Ti$_{2}$GaGe$_{3}$ (space group Amm2, no. 38) / HSE / density of states within about 0.4 eV of the Fermi energy 0.268 states/eV per atom
LaY$_{2}$Fe$_{2}$Ni$_{7}$ (space group C2, no. 5) / r²SCAN / average distance d$_{avg}$ from Ni to the 6 nearest atoms 2.515 Å / average distance d$_{avg}$ from Fe to the 6 nearest atoms 2.467 Å